We ran rev-vdW-DF2//r2SCAN+rVV10 on the reaction MoF6 → MoF5* + F* (dissociative adsorption) on bare monoclinic HfO2(-111) (1.31 nm² cell) (remark: r2SCAN+rVV10 missed its lab check on barriers; a further reaction gives a lower product; a higher saddle may lie on the way; a lower path may exist; the saddle covers only a later part of the step) and found that its reverse activation energy is 0.00 eV. When a C substitutional on N (C_N) in wurtzite AlN (space group P63mc) (charge +1, spin 1, about C1 symmetry, nucleus: Al with 3 N at 1.86 to 1.89 Å and 1 C at 1.97 Å, 1.97 Å from the atom with the most spin) is calculated with HSE06, the N↑ − N↓ in the atom's Voronoi cell is 0.007 electrons, the site-projected net spin of s character (PAW sphere) is -0.005 electrons, the integrated p spin density inside the atomic PAW sphere is -0.005 electrons and the d-orbital spin population in the atom's PAW sphere is 0.007 electrons. When CH3NCCH2 on the Si-terminated (111) surface of NiSi2 is calculated with optB88-vdW//rev-vdW-DF2 (remark: the same calculation in rev-vdW-DF2 missed its lab check), the E_ads (negative if bound) is -2.11 eV and the E_form (ref. CH4(g), NH3(g), H2(g)) is 2.92 eV. When the intrinsic Frank partial in GaAs (gallium arsenide) (space group F-43m) (b = 1/3⟨111⟩, line direction ⟨110⟩, stacking fault on (111), lowest-energy core structure found, dislocation dipole array with core separation 18 Å) is calculated with r2SCAN (remark: the same calculation in HSE06 missed its lab check), the highest occupied level relative to the bulk VBM, over both cores (bulk band gap 0.96 eV) is 0.08 eV and the energy of the lowest empty state with respect to the top of the bulk valence band, taken over both cores, at a bulk energy gap of 0.96 eV is 0.85 eV. We ran ωB97X-D3(BJ) on the reactant complex of the gas-phase reaction Hf(N(CH3)2)3Cp + cyclo[NHSiH2NHSiH2] → Hf(cyclo[NSiH2NHSiH2])(N(CH3)2)2Cp + HN(CH3)2 (singlet; second reactant: a molecular model of a silazane ring of two Si; surface modeled: silicon nitride) and found that its additional inter-reactant N–Si bond distance is 1.99 Å, its N-Si MBO (additional reactant–reactant bond) is 0.60 and its Hirshfeld partial charge summed over the first reactant's atoms is 0.17 e. When gaseous TiCl2(OEt)⁻ (triplet, anion of: dichloro(ethoxo)titanium) is calculated with r2SCAN-D4//ωB97X-D3(BJ) (remark: the singlet is spin-contaminated, so the true gap may differ much), the relative electronic energy of the singlet (triplet = 0) is 0.16 eV. We ran B3LYP-D4/C-PCM on the third transition state in the aqueous cleavage of the Si-O bond of SiF2-O in the ring SiF2O(SiH2O)4 (a cluster model of SiO2) by water (3 further explicit waters, in pure water, associative path; at this point: H transfer) and found that its silicon–oxygen separation along the bond to the leaving group is 1.840 Å and its imaginary frequency (absolute value) is 382 cm-1. When an isolated P⁰–Cu⁰ atom pair (pair energy minus the sum of the isolated-atom energies, lowest state found) is calculated with scalar-relativistic Hartree-Fock (remark: not checked against measurements), the interaction energy ΔE_int at 1.8 Å is 1.269 eV and the interaction energy ΔE_int at 2 Å is 0.046 eV. When the gas-phase dissociative ionization e⁻ + Rh(EtCp)(cod) → Rh(EtCp) + cod⁺ + 2 e⁻ (cod: 1,5-cyclooctadiene) is calculated with PBE0-D3(BJ)//ωB97X-D3(BJ) (remark: not checked against measurements), the minimum energy thermochemically required for the reaction at 0 K is 12.03 eV. We ran harmonic transition-state theory on RPBE//rev-vdW-DF2 on the decomposition of surface-bound CHNH2 to surface-bound CNH2 and hydrogen adatom on Mo(110) and found that its log10(kf/s⁻¹) at 200 °C is 10.5, its log10(kf/s⁻¹) at 300 °C is 10.9, its log10(kf/s⁻¹) at 400 °C is 11.3 and its lg(k_rev/s⁻¹) at 300 °C, site-normalised, unit coverages is 5.4. We ran a collision-limit estimate on r2SCAN-D4//PBE0-D3(BJ) on the gas-phase reaction PCl2(OiPr) → PCl2 + OiPr (remark: not checked against measurements) and found that its log10 of an upper bound on the high-pressure rate constant in s⁻¹ at 200 °C is -18.3, its log10 of an upper bound on the high-pressure rate constant in s⁻¹ at 300 °C is -11.7 and its log10 of an upper bound on the high-pressure rate constant in s⁻¹ at 400 °C is -7.0. We ran RPBE//rev-vdW-DF2 on SiH adlayer on Si-terminated RhSi(011), MnP structure type, axes chosen so that b < a < c (slab area 1.58 × 10⁻¹⁴ cm² per cell) (remark: not checked against measurements) and found that its ΔEf per adsorbate at 13.3 nm^-2 vs. SiH4(g) and H2(g), mean is 0.04 eV. When the reaction O-[C2H6ClSi]* + Ru(EtCp)2 → O-Ru(EtCp)* + [C2H6ClSi]EtCp (Ru(EtCp)2 = bis(ethylcyclopentadienyl)ruthenium) at a full inhibitor layer of dichlorodimethylsilane (bound by SiMe2Cl2 + H* → SiC2H6Cl* + HCl; 2.8 per nm²), less one molecule per cell, on amorphous SiO2 surface with an OH density of 4.1 nm⁻² (10 Pa gas pressure, 1.45 nm² cell) is calculated with transition-state theory on ωB97M-V//r2SCAN+rVV10 (remark: not checked against measurements; from a constrained structure, not a true saddle; one patch of a glass that a learned potential made; the slab has a lower form; with estimated vibrations), the log10 k_fwd (k_fwd in s⁻¹, adsorbed reactant) at 250 °C is -18.2. We ran rev-vdW-DF2 on CH2N on Al/Ni-terminated NiAl(110) and found that its Bader charge on the adsorbate (net) is -1.22 e, its adsorbate-induced work function change, one adsorbate per 0.94 nm² is -0.38 eV and its upper end of the adsorbate's harmonic vibrational spectrum is 3064 cm-1. We ran HSE06 on r2SCAN geometries on an In atom (bonded to 5 O; 2.66 Å from the defect) at an O vacancy holding two H (charge +2; as one H on metal and a hydroxyl; the missing O was bonded to 3 In; nearest metals In at 2.1 Å, In at 2.2 Å, In at 2.9 Å, Zn at 3.5 Å and In at 3.6 Å) in amorphous In-Zn oxide (In:Zn = 1:5) (remark: such values missed their lab check, which had only other elements; a learned potential made the glass) and found that its ¹¹⁵In C_Q is -298 MHz. When the second transition state in the aqueous cleavage of the Si-H bond of Si(SiH3)(PH2)(OH)-H (a cluster model of silicon with phosphorus) by HF2⁻ (3 further explicit waters, etchant at 1 mol/L, associative path; at this point: Si-H breaks and H transfer) is calculated with ωB97M-V/SMD//B3LYP-D4, the Wiberg bond index of the Si–H bond to the leaving group is 0.34, the central Si atomic charge (IAO) is 1.13 e and the leaving H atom charge (IAO) is -0.32 e. We ran transition-state theory on optB88-vdW//r2SCAN+rVV10 on the reaction EtOH → C2H5O* + H* (by C-H scission, with further changes of bonds; EtOH = ethanol) on clean C54-TiSi2(001) surface (10 Pa gas pressure, 1.57 nm² cell) (remark: r2SCAN+rVV10 missed its lab check on sticking probabilities; assumes that the H is carried off; other bonds change too; the slab has a lower form; with estimated vibrations) and found that its lg(r_net / s⁻¹) per site, competing pathways excluded, T = 150 °C is -1.2, its lg(r_net / s⁻¹) per site, competing pathways excluded, T = 250 °C is 0.3, its lg(r_net / s⁻¹) per site, competing pathways excluded, T = 350 °C is 0.4 and its lg(r_net / s⁻¹) per site, competing pathways excluded, T = 450 °C is 0.5. When dissociative electron attachment to gas-phase TaCl2Br yielding Cl⁻ and TaClBr is calculated with B2GP-PLYP-D3(BJ)//ωB97X-D3(BJ) (remark: not checked against measurements; a ground state's spin is unsure), the minimum energy thermochemically required for the reaction at 0 K is 1.25 eV. When the gas-phase reaction AlMe2(OH) → AlMe(OH) + Me is calculated with r2SCAN-D4//PBE0-D3(BJ) (remark: not checked against measurements), the bond dissociation enthalpy at 298 K is 317.7 kJ mol⁻¹. We ran r2SCAN on amorphous InGaZnO4 of low density (5.24 g/cm³) (remark: a learned potential made the glass) and found that its fraction of O atoms with coordination number 2 is 0 %, its fraction of O atoms with coordination number 3 is 66 % and its fraction of O atoms with coordination number 4 is 33 %. When the gas-phase silylation TS for MoO2F2 + SiHCl3 → MoO2(SiCl3)F + HF (via the spin-singlet route) is calculated with ωB97X-D3(BJ), the interatomic distance R(Mo-F) of the cleaving bond is 2.11 Å, the bond order (Mayer) of the Mo–F bond undergoing cleavage is 0.39, the interatomic distance R(H-Si) of the cleaving bond is 1.83 Å, the bond order (Mayer) of the H–Si bond undergoing cleavage is 0.28, the forming Mo–Si bond length is 2.79 Å and the Mayer bond order of the developing molybdenum–silicon bond is 0.58. We ran RPBE//r2SCAN+rVV10 on the removal of one surface atom as GaF3(g) on restructured β-Ga2O3(010) surface, fluorinated with terminal and bridge-bonded F, onto which 1.5 HF per nm² have been adsorbed (periodic surface cell, 1.37 nm² in area) (remark: not checked against measurements; a rebuilt layer, which a real surface needn't reach; an upper bound) and found that its E_removal (easiest site found, any ligands from the surface) is 1.58 eV. When a P substitutional on O (P_O) in tetragonal TiPbO3 (space group P4mm) (at the 1b Wyckoff position with 1 Ti nearest neighbours, average distance 1.76 Å) is calculated with r2SCAN, the distance between P and its nearest neighbor O in the +7 charge state is 1.54 Å, the P off-site displacement, q = +7 is 2.58 Å, the distance between P and its nearest neighbor Ti in the -1 charge state is 2.25 Å and the P off-site displacement, q = -1 is 0.08 Å. We ran LAK ΔSCF on r2SCAN geometries on a random atom in In-Ga-Zn oxide (amorphous, 1:4:1 metal atomic ratio) (free of defects) (remark: not checked against measurements; a learned potential made the glass) and found that its In 3d core-level binding energy shift relative to the In average in the defect-free film (maximum over 4 sites) is 0.11 eV, its 1σ width of the In 3d core-level shift (CLS) distribution for 4 sites is 0.26 eV, its ΔEB(O 1s) relative to the O average in the defect-free film (mean of 16 sites) is 0.19 eV, its lowest of 16 site-resolved oxygen 1s binding-energy shifts, with the oxygen mean in the defect-free film taken as zero is -0.43 eV, its O 1s core-level binding energy shift relative to the O average in the defect-free film (maximum over 16 sites) is 1.09 eV and its 1σ width of the O 1s core-level shift (CLS) distribution for 16 sites is 0.44 eV. When Ge at the (10-11)[1-210] symmetric tilt grain boundary in hcp Ru (one solute atom per 0.66 nm²) is calculated with RPBE (remark: only its sign in r2SCAN was checked against measurements), the change in Griffith work of interfacial separation per solute atom (Rice-Wang, negative if embrittling), solute at the energetically preferred site on either fracture surface is -1.31 eV. We ran LAK + Boltzmann transport with a constant relaxation time on Nb3Al2N (niobium aluminum nitride) (space group P4132) (after r2SCAN structural relaxation) (remark: the same calculation in r2SCAN missed its lab check on Hall coefficients for a constant mean free path) and found that its weak-field ordinary Hall coefficient at 295 K is 5.07 ×10⁻¹⁰ m³/C. When a single hydrogen atom adsorbed on a suspended GaTe monolayer is calculated with r2SCAN+rVV10 (remark: the same atoms are lower as another defect; such values missed their lab check), the charge-state transition level (0/+) referenced to the VBM is 1.10 eV, the charge-state transition level (0/+) under the CBM is 0.74 eV, the vacuum-aligned ε(+1/0) is -4.43 eV, the charge-state transition level (−/0) referenced to the VBM is 1.53 eV, the charge-state transition level (−/0) under the CBM is 0.32 eV and the vacuum-aligned ε(0/-1) is -4.01 eV. We ran B3LYP-D4/C-PCM on the second intermediate in the aqueous cleavage of the In-N bond of [In(OH)3-NH2]⁻ (a cluster model of InN in an alkali) by HF2⁻ (3 further explicit waters, etchant at 1 mol/L, a path on which the metal first binds the new group; at this point: with the bond whole and a new group other than water on the metal) (remark: continuum solvation is poor at so high a charge) and found that its indium–nitrogen separation along the bond to the leaving group is 2.311 Å. We ran B2GP-PLYP-D3(BJ)//ωB97X-D3(BJ) on the gas-phase ion-pair formation e⁻ + SiCl2(thf) → SiCl(thf)⁺ + Cl⁻ + e⁻ (thf: tetrahydrofuran) (remark: not checked against measurements) and found that its minimum energy thermochemically required for the reaction at 0 K is 6.43 eV. We ran r2SCAN+rVV10 on r2SCAN geometries on an extra Ag atom in amorphous Na2Si2O5 (mean over cells' lowest sites) (remark: not checked against measurements; a learned potential made the glass; inside a band) and found that its charge-state transition level (+/2+) referenced to the VBM is -0.26 eV. We ran DD-RSH-CAM on Ga on Y's site in YAl3N4 (space group Cm) (an ordered alloy) (remark: the carriers may be the host's own; a charge may not be stable) and found that its charge-state transition level (+/2+) referenced to the VBM is 0.44 eV and its charge-state transition level (+/2+) under the CBM is 3.82 eV. When C substituting for Si at the coincidence interface of B20 CoSi(001) with N-terminated TiN(111) (one solute atom per 1.15 nm², matched at 6:15 surface cells, rotated by 0°, TiN strained by 1.5% and -2.4%) is calculated with r2SCAN (remark: not checked against measurements; an idealized interface, with no sites tried inside the TiN; may not be fully relaxed; the host has moments that may be an artifact; the interface was relaxed in a higher electronic state; the solute relaxes over 1 Å off that site), the E_seg,min (from a substitutional site in bulk CoSi, negative if bound) is -2.10 eV.